When Mn2Ga2S5 in P-3m1 (spins ferromagnetic) is calculated with r2SCAN+rVV10, the largest single-site spin moment (m_max) is 4.433 μ_B.
When Hg2SnS2Te in I4/mmm (at 4.5 GPa) is calculated with LDA (VWN), the density of states within about 0.2 eV of the Fermi energy is 0.304 states/eV per atom.
When orthorhombic FePSe in Immm (constrained to the TiPSe lattice) is calculated with PBEsol, the magnetic moment is 0.43 μB/atom.
We ran MACE-MPA-0 (machine-learned potential) on tetragonal Ni7Pd9 in I4/mmm (remark: without LO-TO splitting) and found that its highest phonon wavenumber at q = 0 (without LO–TO splitting) is 221 cm-1.
When TaRhNiZn in I-4m2 is calculated with PET-OMat-S (machine-learned potential), the mean atomic volume is 14.0 Å3/atom.
When tetragonal Cr8Ni in I4/mmm is calculated with PET-OMat-S (machine-learned potential), the incompressibility is 210 GPa.
We ran SevenNet-l3i5 (machine-learned potential) on cubic Y3SnN in Pm-3m and found that its lowest ω_opt(Γ) (< 0 if imaginary) is 92.79 cm-1.
We ran PBEsol on orthorhombic Ba2Mg4CoPt in Amm2 (Amm2-ordered, unlike-pair fraction 44%) and found that its mean atomic volume is 25.1 Å3/atom.
We ran PBEsol+DMFT on orthorhombic WCrNi in Imma (under biaxial strain of -2% in the (010) plane) and found that its computed E_g is 0.00 eV.
When trigonal LaYGeN2O2 in P3m1 is calculated with r2SCAN, the hole effective mass m_h* harmonically averaged over directions is 1.700 m₀.
When hexagonal VAu2 in P6/mmm (constrained to the NbAu2 lattice) is calculated with optB86b-vdW (remark: doubtful: a missing or small moment may come from starting with too little spin, or none), the magnetic moment is 0.00 μB/atom.
Measurements on unstrained MnCo2Si (L21, Fm-3m) find an ordered moment of 3.6 μB (for Mn). When L21 MnCo2Si (under biaxial strain of +1.6% in the (001) plane, other dimensions fixed) is calculated with WC, the density of states within about 0.2 eV of the Fermi energy is 0.316 states/eV per atom, the Fermi velocity averaged over the Fermi surface is 4.960 10⁵ m/s, the spin polarisation in the vicinity of the Fermi level is 99.43 % and the largest single-site spin moment (m_max) is 2.891 μ_B.
We ran r2SCAN on orthorhombic TiNb11 in Cmmm (uniaxially strained by -3% along [100]) and found that its lattice parameter a is 4.527 Å, its b-axis length is 14.29 Å, its c is 6.642 Å, its calculated density is 8.270 g/cm³, its ⟨d_NN⟩ is 2.805 Å and its maximum first-shell Nb–neighbour separation r_max is 2.937 Å.
We ran PBEsol on orthorhombic GaSeS in Pmna (remark: doubtful: it relaxed to a cell whose proportions differ from the given one's by over 8%) and found that its average electron effective mass is 0.44 m₀.
When orthorhombic Sr2ZnAsSb in Cmc21 is calculated with r2SCAN, the mean atomic volume is 30.3 Å3/atom.
We ran GAM on rhombohedral SbInF6 in R-3 (remark: doubtful: it relaxed to a cell whose proportions differ from the given one's by over 8%) and found that its computed E_g is 3.24 eV.
We ran PET-OMat-S (machine-learned potential) on tetragonal Co3Ni5 in P4/mmm and found that its incompressibility is 194 GPa.
We ran PET-OMat-S (machine-learned potential) on trigonal RbZnCrF6 in P312 (remark: without LO-TO splitting) and found that its highest phonon wavenumber at q = 0 (without LO–TO splitting) is 508 cm-1.
When tetragonal TiCo4Ge3 in I4/mmm (under biaxial strain of +2.4% in the (001) plane) is calculated with PET-OMat-S (machine-learned potential), the mean atomic volume is 12.6 Å3/atom.
We ran r2SCAN on monoclinic Sc4SnAsTe2 in P2/m and found that its mean atomic volume is 24.3 Å3/atom.
When NiZn13 in C2/m is calculated with LDA, the mean atomic volume is 12.8 Å3/atom.
When monoclinic C8H8BrNSe2 in P21 is calculated with EV93, the computed direct band gap is 1.565 eV.
We ran r2SCAN on orthorhombic Ba7In3O2 in Cmmm and found that its E_f is -1.26 eV per atom.
When hexagonal K6AsBi in P-6m2 (under biaxial strain of +1% in the (10-10) plane) is calculated with SevenNet-l3i5 (machine-learned potential), the elastic strain energy is 0.468 meV/atom and the mean in-plane stress (negative in compression) is 0.177 GPa.
We ran r2SCAN on orthorhombic magnesium indium telluride (MgIn2Te4) in Ama2 and found that its average electron effective mass is 0.15 m₀.
We ran PET-OMAD-S (machine-learned potential) on tetragonal Sc4BAs2 in I4/mmm and found that its lowest ω_opt(Γ) (< 0 if imaginary) is 107.0 cm-1.
When triclinic Cd2Zn2Hg2S3Se3 in P1 (P1-ordered, unlike-pair fraction 75%) is calculated with r2SCAN, the E_f is -0.62 eV per atom.
We ran vdW-DF on tetragonal BaYCrNiO5 in P4mm and found that its density of states within about 0.2 eV of the Fermi energy is 0.510 states/eV per atom, its spin polarisation in the vicinity of the Fermi level is 66.83 % and its largest single-site spin moment (m_max) is 2.489 μ_B.
We ran vdW-DF-C09 on TiCo2Si6 in P-3m1 (remark: doubtful: it includes the strain energy of another functional's geometry) and found that its E_f is -0.45 eV per atom.
When trigonal CdB2O3F2 in P31m is calculated with HSE06, the average electron effective mass is 0.55 m₀.
We ran PET-OMat-S (machine-learned potential) on rhombohedral Ni3Al3Si in R-3m and found that its mean atomic volume is 13.0 Å3/atom.
When orthorhombic NbCo in Pmma is calculated with PBEsol, the mean atomic volume is 13.7 Å3/atom.